Calculated properties

| Formula | Space group | System | Theory | Remark | Electron effective mass [electron masses] |
|---|---|---|---|---|---|
| Zr3TiO8 | I-42m | +1.6% biaxial strain in the (001) plane | DFT-PBEsol | doubtful | 1.40 |